HSE06 gives trigonal PbRu2O6 in P-31m a calculated band gap of 1.28 eV.